Simulation summary

monoclinic Ag2SiS3 in P21/c (+1% isotropic strain within the (001) plane) was studied in GGA-PBEsol, where its calculated minimum vertical band gap equals 1.484 eV.